Simulation summary

[detailed balance with unit sticking on rev-vdW-DF2] MoCl₅* on Mo(110) (remark: this method missed its lab check on binding energies; some starts fell apart, so it may be short-lived): log10 of the desorption rate constant in s⁻¹ (200 °C) = -48.5, log10 of the desorption rate constant in s⁻¹ (300 °C) = -36.9, log10 of the desorption rate constant in s⁻¹ (400 °C) = -28.8